Calculated properties

orthorhombic Al1 Co4 Ni5 (space group Cmmm), (151) slab by r2SCAN meta-GGA → WF 4.96 eV
rhombohedral Hf4 Mg3 N8 (space group R-3m), neutral N-site vacancy, N-rich by r2SCAN meta-GGA → energy of formation -1.20 eV
hexagonal magnesium oxide (space group P63/mmc) by r2SCAN meta-GGA → electronic dielectric permittivity ε_el (r2SCAN meta-GGA) 3.00 [lab value: MgO (phase not stated): electronic permittivity 2.95 (square of refractive index, labelled sodium D line)]
Mo5N8 (space group P2/m) by r2SCAN meta-GGA → mean atomic volume 10.2 A^3/atom